Crystal  Case  Functional  Remark  Result
a-In–Ga–Zn–O with cation ratio In:Ga:Zn = 1:3:2  O atom (bonded to 2 Ga and 1 Zn at 1.85 to 1.92 Å) (the 2nd highest in coupling of 3 such), defect-free, melt-quenched sample 7  HSE06 on r²SCAN geometries  such values missed their lab check; a learned potential made the glass  quadrupole coupling C_Q of ¹⁷O 4.47 MHz
the gas-phase dissociative ionization e⁻ + Ir(Me-amd) → Ir⁺ + Me-amd + 2 e⁻  Me-amd: N,N'-dimethylacetamidinato  ωB97M-V//ωB97X-D3(BJ)  not checked against measurements; includes a large, rough spin-orbit shift; a ground state's spin is unsure  thermochemical threshold energy at 0 K 11.78 eV
Al(CH$_{3}$)$_{2}$BrCl* → Al(CH$_{3}$)$_{2}$Cl* + Br* step on the Al-terminated γ-TiAl(110) slab  -  RPBE//rev-vdW-DF2  this method puts whole depositions too far uphill  reaction energy (each species adsorbed separately) 0.11 eV
aqueous species Ga(C$_{2}$H$_{8}$N$_{2}$)$_{2}$(H$_{2}$O)$_{2}$³⁺  octahedral, singlet, ligand bound by 4 amine N; ligand, in any protonation state: ethylenediamine  ωB97M-V/SMD//B3LYP-D4 with no outer waters  -  HOMO energy -11.325 eV; LUMO energy (may be a diffuse state) 0.337 eV; continuum solvation energy -1759.4 kJ/mol; dipole moment (about the center of mass) 3.79 D